r²SCAN predicts that 77Ta₂O₅–23La₂O₃ glass (mol%) (remark: a learned potential made the glass) has a static k value of 20.3.

r²SCAN predicts that 65.8HfO₂–23.5Sc₂O₃–10.7La₂O₃ glass (mol%) (remark: a learned potential made the glass) has a static k value of 20.3.

r²SCAN predicts that 31.2Nb₂O₅–61.1HfO₂–7.6Ta₂O₅ glass (mol%) (remark: a learned potential made the glass) has a static k value of 19.2.

r²SCAN gives amorphous Ge22Te59Se19 (remark: a learned potential made the glass) a static k value of 20.1.

r²SCAN predicts that 67.9HfO₂–19La₂O₃–13.1SiO₂ glass (mol%) (remark: a learned potential made the glass) has a static k value of 17.7.

r²SCAN predicts that amorphous In80Ga11Al9 oxide (remark: a learned potential made the glass) has a static k value of 15.0.

r²SCAN gives 64.2SnO₂–25.8In₂O₃–10.1WO₃ glass (mol%) (remark: a learned potential made the glass) a static k value of 15.7.

r²SCAN predicts that 72ZnO–14HfO₂–14SiO₂ glass (mol%) (remark: a learned potential made the glass) has a static k value of 12.6.

r²SCAN predicts that amorphous Hf42Zr36Ti22 oxide (remark: a learned potential made the glass) has a static k value of 23.1.

r²SCAN predicts that 84HfO₂–10.5Ta₂O₅–5.5SiO₂ glass (mol%) (remark: a learned potential made the glass) has a static k value of 17.7.

r²SCAN gives 78SiO₂–15.2Al₂O₃–6.7P₂O₅ glass (mol%) (remark: a learned potential made the glass) a static k value of 4.21.

r²SCAN gives 61.7SiO₂–14.2Li₂O–9.3Al₂O₃–14.8SrO glass (mol%) (remark: a learned potential made the glass) a static k value of 7.05.

r²SCAN predicts that Al₀.₅₃Mg₀.₄₇O₁.₁₃₇N₀.₀₈₆ glass (remark: a learned potential made the glass) has a static k value of 8.92.

r²SCAN predicts that 76.1SnO₂–13.6In₂O₃–10.2ZnO glass (mol%) (remark: a learned potential made the glass) has a static k value of 15.5.

r²SCAN gives 27.7Nb₂O₅–26.2Al₂O₃–46.2HfO₂ glass (mol%) (remark: a learned potential made the glass) a static k value of 15.4.

r²SCAN predicts that Ge₂₄Si₁₀Se₄₁Te₂₅ glass (remark: a learned potential made the glass) has a static k value of 12.3.

r²SCAN predicts that Ge₄₃Sb₆S₂₈Te₂₃ glass (remark: a learned potential made the glass) has a static k value of 26.0.

r²SCAN predicts that amorphous Zr65Y21La14 oxide (remark: a learned potential made the glass) has a static k value of 23.4.

r²SCAN predicts that 38.9Ta₂O₅–61.1SiO₂ glass (mol%) (remark: a learned potential made the glass) has a static k value of 9.14.

r²SCAN gives amorphous Al57Sr23Si12Na8 oxide (remark: a learned potential made the glass) a static k value of 8.54.

r²SCAN predicts that 81.8In₂O₃–18.2ZnO glass (mol%) (remark: a learned potential made the glass) has a static k value of 15.5.

r²SCAN gives amorphous Si73H27 at 2.090 g/cm³ (remark: a learned potential made the glass) a static k value of 12.2.

r²SCAN gives Y₀.₉₂Si₀.₀₈O₁.₂₇₈N₀.₁₇₄ glass (remark: a learned potential made the glass) a static k value of 18.6.

r²SCAN predicts that 37Ta₂O₅–63TiO₂ glass (mol%) (remark: a learned potential made the glass) has a static k value of 22.6.

r²SCAN predicts that amorphous As44Sb17Si9Se30 (remark: a learned potential made the glass) has a static k value of 16.2.

r²SCAN predicts that Hf₀.₇₇La₀.₂₃O₁.₇₄₇N₀.₀₉₂ glass (remark: a learned potential made the glass) has a static k value of 20.5.

r²SCAN gives 57.4SiO₂–36.2BaO–6.4Al₂O₃ glass (mol%) (remark: a learned potential made the glass) a static k value of 8.78.

r²SCAN gives 90.5La₂O₃–9.5SiO₂ glass (mol%) (remark: a learned potential made the glass) a static k value of 26.3.

r²SCAN predicts that amorphous Si oxynitride with 82% N (remark: a learned potential made the glass) has a static k value of 7.82.

r²SCAN gives 55.8Al₂O₃–21.2Y₂O₃–23HfO₂ glass (mol%) (remark: a learned potential made the glass) a static k value of 12.6.

r²SCAN gives amorphous Si72Mg28 oxide (remark: a learned potential made the glass) a static k value of 5.25.

r²SCAN predicts that 84.4ZrO₂–15.6La₂O₃ glass (mol%) (remark: a learned potential made the glass) has a static k value of 24.3.